DFT results

bare CoSi2(111), ending in a Si-Co-Si trilayer, Cl atom (in Cl3Ti; bonded to Ti, and to Si of the surface; one of 2 alike) of reacted TiCl4 (split into Cl3Ti (on Co and Si) and Cl (on Co and Si)), coverage 0.91 per nm² | r²SCAN on r²SCAN+rVV10 geometries (remark: other products may be lower) | ground-state QTAIM charge of Cl -0.69 e | net Bader charge of the core-ionized chlorine atom, core-hole charge included -0.08 e | increase in the adsorbate's Bader electron population with the core hole (an overestimate of the charge transfer) 0.57